Computed values

Within transition-state theory on r²SCAN+rVV10, the reaction MoO2Br2 → MoO2Br* + Br* at a full inhibitor layer of butanethiol (bound by BuSH → C4H9S* + ½ H2; 5.9 per nm²) on bare Mo(110) surface (cell footprint 1.54 nm², gas pressure set to 10 Pa) (remark: not checked against measurements; from a constrained structure, not a true saddle; other bonds change too; the adsorbed precursor is ionized, so this holds only at about one per cell; the inhibitors move aside, over an unknown barrier; the top may be a constrained point on the way into the layer; with estimated vibrations) is found to have a log10 of the net rate per site in s⁻¹, ignoring competing reactions (250 °C) of -12.0, a log10 of the net rate per site in s⁻¹, ignoring competing reactions (400 °C) of -9.5 and a log10 of the net rate per site in s⁻¹, ignoring competing reactions (550 °C) of -8.0.

The reaction [C4H11O3Si]* + Ru(tmm)(CO)3 → [C4H11O3Si]Ru(tmm)(CO)2* + CO (Ru(tmm)(CO)3 = tricarbonyl(trimethylenemethane)ruthenium) at a full inhibitor layer of butyltrihydroxysilane (bound by Si(nBu)(OH)3 → SiC4H11O3* + ½ H2; 5.4 per nm²) on bare Cu(111) surface (1.48 nm² surface unit cell) was studied in rev-vdW-DF2//r²SCAN+rVV10 (remark: not checked against measurements; from a constrained structure, not a true saddle; the reference layer relaxed to a lower form), where its transition-state energy (relative to the separated reactants) equals 6.28 eV and its activation barrier (from the adsorbed state) equals 6.50 eV.

The reaction Mo(CO)2(NO)* + H2 → MoH(CO)2(NO)* + H* (with that H on an atom that held the fragment) on Cu2O(100) with 5.6 bridging OH per nm² (a model of copper's native oxide), carrying the product of O-H* + Mo(MeCp)(CO)2(NO) → O-Mo(CO)2(NO)* + MeCpH (1.43 nm² surface unit cell) was studied in r²SCAN+rVV10, where its Bader charge of the reacting O atom at the transition state equals -1.19 e and its Bader charge of the reacting Mo atom at the transition state equals 1.56 e.

Within transition-state theory on HSE06-D3(BJ)//r²SCAN+rVV10, the reaction O-[C3H9Si]* + NiCp2 → O-Ni(C5H5)* + [C3H9Si]C5H5 (NiCp2 = bis(cyclopentadienyl)nickel) at a full inhibitor layer of (dimethylamino)trimethylsilane (bound by SiMe3(NMe2) + H* → SiC3H9* + C2H7N; 0.7 per nm²) on methylated amorphous SiO2 (a model of SiOCH), with 2.8 Si-CH3 and 1.4 OH per nm² (1.45 nm² cell, gas at 10 Pa) (remark: not checked against measurements; an unconfirmed saddle; its electronic state is in doubt; one patch of a glass that a learned potential made; the separated products may be too high; the slab may have a lower form; with estimated vibrations) is found to have a log10 of the net rate per site in s⁻¹, ignoring competing reactions (150 °C) of -28.0, a log10 of the net rate per site in s⁻¹, ignoring competing reactions (250 °C) of -22.7 and a log10 of the net rate per site in s⁻¹, ignoring competing reactions (350 °C) of -19.0.

The reaction Ru(chd)(CO)2* + H2 → RuH(CO)2(chd·H)* on AlN(0001), with NH2 on three in four of the top Al atoms and NH3 on the rest, carrying the product of Ru(chd)(CO)3 → Ru(chd)(CO)2* + CO (1.00 nm² cell) was studied in r²SCAN+rVV10 (remark: the polar slab has an unscreened field; the surface rearranged as it relaxed), where its Bader charge of the reacting Ru atom at the transition state equals 0.77 e and its Bader charge of the reacting C atom at the transition state equals -0.16 e.

Within transition-state theory on r²SCAN+rVV10, the reaction HfCl4 → HfCl3* + Cl* at a full inhibitor layer of pinacolborane (bound by HBpin → BC6H12O2* + ½ H2; 2.7 per nm²) on bare W(110) surface (cell footprint 1.48 nm², gas pressure set to 10 Pa) (remark: not checked against measurements; from a constrained structure, not a true saddle; the inhibitors move aside, over an unknown barrier; the product can fall back, so it assumes a further step that takes 1 s; the top may be a constrained point on the way into the layer; with estimated vibrations) is found to have a log10 of the net rate per site in s⁻¹, ignoring competing reactions (150 °C) of -8.0, a log10 of the net rate per site in s⁻¹, ignoring competing reactions (250 °C) of -9.2 and a log10 of the net rate per site in s⁻¹, ignoring competing reactions (350 °C) of -9.9.

The reaction F* + Hf(NEtMe)4 → NEtMe* + HfF(NEtMe)3 (Hf(NEtMe)4 = tetrakis(ethylmethylamido)hafnium) on amorphous HfO2 surface with 6.7 F atoms per nm² (1.19 nm² surface unit cell) was studied in optB88-vdW//r²SCAN+rVV10 (remark: r2SCAN+rVV10 missed its lab check on barriers; a higher saddle may lie on the way; crowded by its periodic images; one patch of a glass that a learned potential made; the slab has a lower form), where its activation barrier (from the adsorbed state) equals 0.63 eV and its transition-state energy (relative to the separated reactants) equals -2.14 eV.

The reaction C4H3S* + H2 → thiophene + H* at a full inhibitor layer of thiophene (bound by thiophene → C4H3S* + ½ H2; 3.9 per nm²) on pristine TiN(100) (1.78 nm² surface unit cell) was studied in optB88-vdW//r²SCAN+rVV10 (remark: r2SCAN+rVV10 missed its lab check on layers' densities and losses; other bonds change too), where its reaction energy (from the separated reactants to the separated products) equals 0.85 eV and its desorption energy of the gaseous product equals 0.99 eV.

The reaction [C4H9S]* + CoCp2 → C5H5* + [C4H9S]Co(C5H5) (CoCp2 = bis(cyclopentadienyl)cobalt) at a full inhibitor layer of butanethiol (bound by BuSH → C4H9S* + ½ H2; 6.1 per nm²) on bare Co(0001) surface (1.47 nm² surface unit cell) was studied in rev-vdW-DF2//r²SCAN+rVV10 (remark: not checked against measurements; a structure isn't fully relaxed; an inhibitor lifts off the surface, over an unknown barrier; from a constrained structure, not a true saddle; its electronic state is in doubt), where its activation barrier (from the adsorbed state) equals 4.74 eV.

The reaction Al(iBu)3 → C12H26Al* + H* (by C-H scission; Al(iBu)3 = triisobutylaluminium) at a full inhibitor layer of butanethiol (bound by BuSH → C4H9S* + ½ H2; 5.7 per nm²), less one molecule per cell, on bare Ru(0001) surface (cell footprint 1.57 nm², gas pressure set to 10 Pa) was studied in transition-state theory on r²SCAN+rVV10 (remark: not checked against measurements; an unconfirmed saddle; assumes that the H is carried off; with estimated vibrations), where its log10 of the net rate per site in s⁻¹, ignoring competing reactions (150 °C) equals -1.7, its log10 of the net rate per site in s⁻¹, ignoring competing reactions (250 °C) equals -1.9 and its log10 of the net rate per site in s⁻¹, ignoring competing reactions (350 °C) equals -2.0.

The reaction Ru(dmbd)(CO)2* + H2 → Ru(dmbd)(CO)(H2)* + CO on amorphous MoO3 with 4.1 OH per nm² (a model of molybdenum's native oxide), carrying the product of Ru(dmbd)(CO)3 → Ru(dmbd)(CO)2* + CO (cell footprint 1.46 nm², gas pressure set to 10 Pa) was studied in transition-state theory on optB88-vdW//r²SCAN+rVV10 (remark: not checked against measurements; from a constrained structure, not a true saddle; its electronic state is in doubt; one patch of a glass that a learned potential made; the precursor's own reaction is doubtful; with estimated vibrations), where its log10 of the rate constant of the reaction from the adsorbed state in s⁻¹ (250 °C) equals 2.2.

Within transition-state theory on rev-vdW-DF2//r²SCAN+rVV10, the reaction RuO4 → RuO3* + O* on bare Rh(111) surface (cell footprint 0.99 nm², gas pressure set to 10 Pa) (remark: this method missed its lab check on sticking probabilities; a bond of the adsorbed molecule is much longer than in the gas; a higher saddle may lie on the way; a lower path may exist; its electronic state is in doubt; r2SCAN+rVV10's magnetism here may be an artefact) is found to have a log10 of the net rate per site in s⁻¹, ignoring competing reactions (150 °C) of 4.3, a log10 of the net rate per site in s⁻¹, ignoring competing reactions (250 °C) of 4.3, a log10 of the net rate per site in s⁻¹, ignoring competing reactions (350 °C) of 4.2 and a log10 of the net rate per site in s⁻¹, ignoring competing reactions (450 °C) of 4.2.

Within transition-state theory on optB88-vdW//r²SCAN+rVV10, H2 adsorbed on amorphous Al2O3 (7.2 OH per nm²) that has undergone O-H* + MoOF4 → O-MoOF3* + HF (1.11 nm² surface unit cell) (remark: not checked against measurements; one patch of a glass that a learned potential made; the slab has a lower form) is found to have a log10 of the rate constant of molecular desorption in s⁻¹ (350 °C) of 13.1 and a log10 of the rate constant of molecular desorption in s⁻¹ (450 °C) of 13.1.

Within transition-state theory on rev-vdW-DF2//r²SCAN+rVV10, the reaction MoO2Cl2 → MoO2Cl* + Cl* at a full inhibitor layer of butanethiol (bound by BuSH → C4H9S* + H*; 4.4 per nm²), less one molecule per cell, on adsorbate-free (010) face of NiSi (Miller indices referred to the Pnma cell with b shortest) (cell footprint 1.13 nm², gas pressure set to 10 Pa) (remark: not checked against measurements; from a constrained structure, not a true saddle; the reference layer relaxed to a lower form; the slab has a lower form; the top may be a constrained point on the way into the layer; with estimated vibrations) is found to have a log10 of the rate constant of the reaction from the adsorbed state in s⁻¹ (400 °C) of 10.1.

The reaction HfCl4 → HfCl3* + Cl* at a full inhibitor layer of aniline (bound by aniline → C6H6N* + ½ H2; 3.4 per nm²), less one molecule per cell, on bare W-terminated (0001) surface of WC (cell footprint 0.88 nm², gas pressure set to 10 Pa) was studied in transition-state theory on optB88-vdW//r²SCAN+rVV10 (remark: not checked against measurements; from a constrained structure, not a true saddle; the layer has a lower form; with estimated vibrations), where its log10 of the reverse rate constant in s⁻¹ (250 °C) equals 11.0 and its log10 of the reaction probability per collision (250 °C) equals 0.0.

HfCl4 adsorbed on a full inhibitor layer of butanethiol (bound by BuSH + OH* → C4H9S* + H2O; 5.7 per nm²), less one molecule per cell, on w-CoO(0001) with a bridging OH density of 5.7 × 10¹⁴ cm⁻² (Co native oxide model) (1.40 nm² surface unit cell) was studied in transition-state theory on r²SCAN+rVV10 (remark: not checked against measurements; with estimated vibrations), where its log10 of the prefactor of molecular desorption in s⁻¹ (250 °C) equals 17.9, its log10 of the rate constant of molecular desorption in s⁻¹ (150 °C) equals 6.1, its log10 of the rate constant of molecular desorption in s⁻¹ (250 °C) equals 8.4 and its log10 of the rate constant of molecular desorption in s⁻¹ (350 °C) equals 9.9.

The reaction Ru(C6H6)(chd·H)* + H2 → RuH(C6H6)* + chd·H2 on amorphous TiO2 carrying chemisorbed O-Ru(C6H6)(chd·H)* (from Ru(C6H6)(chd) + O-H*, H added to chd), 4.1 OH per nm² (1.46 nm² surface unit cell) was studied in r²SCAN+rVV10 (remark: not checked against measurements; one patch of a glass that a learned potential made), where its reaction energy (from the separated reactants to the adsorbed products) equals 0.44 eV, its reaction energy (from the separated reactants to the separated products) equals 1.07 eV and its desorption energy of the gaseous product equals 0.62 eV.

The reaction O-H* + Ru(EtCp)(dmpd) → O-Ru(dmpd)* + EtCpH (Ru(EtCp)(dmpd) = (2,4-dimethylpentadienyl)(ethylcyclopentadienyl)ruthenium) on model native oxide of W: a-WO3, 4.1 OH nm⁻² (1.46 nm² surface unit cell) was studied in r²SCAN+rVV10 (remark: this method missed its lab check on barriers; one patch of a glass that a learned potential made), where its activation barrier (from the adsorbed state) equals 0.77 eV and its transition-state energy (relative to the separated reactants) equals -0.33 eV.

Within rev-vdW-DF2//r²SCAN+rVV10, the reaction [C2H5S2]* + Ru(tmm)(CO)3 → [C2H5S2]Ru(tmm)(CO)2* + CO (Ru(tmm)(CO)3 = tricarbonyl(trimethylenemethane)ruthenium) at a full inhibitor layer of 1,2-ethanedithiol (bound by ethanedithiol + NH2* → C2H5S2* + NH3; 3.4 per nm²) on a-Si3N4 slab terminated by NH2 (4.3 nm⁻²) and NH (4.3 nm⁻²) (1.16 nm² surface unit cell) (remark: not checked against measurements; an unconfirmed saddle; its edge-sharing tetrahedra may be unusually reactive; one patch of a glass that a learned potential made; the reference layer relaxed to a lower form; the slab has a lower form) is found to have a transition-state energy (relative to the separated reactants) of 1.17 eV.

The reaction Mo(NMe2)3* + H2 → MoH(NMe2)2* + HNMe2 (with further changes of bonds) on hydroxylated monoclinic ZrO2(-111), with 4.5 bridging OH per nm², carrying the product of O-H* + Mo(NMe2)4 → O-Mo(NMe2)3* + HNMe2 (1.33 nm² surface unit cell) was studied in optB88-vdW//r²SCAN+rVV10 (remark: not checked against measurements; a structure isn't fully relaxed; the precursor's own reaction is doubtful), where its reaction energy (from the separated reactants to the adsorbed products) equals 0.25 eV.

Within r²SCAN+rVV10, the reaction Si-H* + Hf(MeCp)2Me(OMe) → Si-Me* + HfH(MeCp)2(OMe) (Hf(MeCp)2Me(OMe) = methoxo(methyl)bis(methylcyclopentadienyl)hafnium) on hydrogen-terminated 4H-SiC(0001) surface with one H bonded to each topmost Si (0.98 nm² surface unit cell) (remark: on the hexagonally stacked one of this polytype's two terraces) is found to have a Bader charge of the reacting Si atom at the transition state of 2.78 e, a Bader charge of the reacting H atom at the transition state of -0.66 e, a Bader charge of the reacting Hf atom at the transition state of 2.28 e and a Bader charge of the reacting C atom at the transition state of -0.55 e.

Within transition-state theory on rev-vdW-DF2//r²SCAN+rVV10, tricarbonyl(trimethylenemethane)ruthenium adsorbed on a full inhibitor layer of butylphosphonic acid (bound by BuPO3H2 → PC4H10O3* + ½ H2; 4.8 per nm²), less one molecule per cell, on bare Pt(111) surface (cell footprint 1.67 nm², gas pressure set to 10 Pa) (remark: not checked against measurements; the reference layer relaxed to a lower form; with estimated vibrations) is found to have a log10 of the equilibrium fractional coverage by the intact molecule, ignoring reactions (250 °C) of -8.4.

MoO2Cl2 adsorbed on a full inhibitor layer of aniline (bound by aniline + OH* → C6H6N* + H2O; 4.9 per nm²), less one molecule per cell, on wurtzite ZnO(0001) surface hydroxylated with 5.6 OH/nm² at bridging sites (1.44 nm² surface unit cell) was studied in rev-vdW-DF2//r²SCAN+rVV10 (remark: not checked against measurements; includes a rearrangement of the surface; the polar slab has an unscreened field), where its molecular adsorption energy (negative if bound) equals -0.30 eV.

Within transition-state theory on r²SCAN+rVV10, the reaction MoO2Br* + H2 → MoHOBr(OH)* on amorphous Ta2O5 (4.7 OH per nm²) that has undergone O-H* + MoO2Br2 → O-MoO2Br* + HBr (cell footprint 1.27 nm², gas pressure set to 10 Pa) (remark: not checked against measurements; one patch of a glass that a learned potential made; the precursor's own reaction is doubtful; the reference surface relaxed to a lower form; the slab has a lower form; with estimated vibrations) is found to have a log10 of the prefactor of the reaction from the adsorbed state in s⁻¹ (250 °C) of 9.9 and a log10 of the rate constant of the reaction from the adsorbed state in s⁻¹ (250 °C) of -4.9.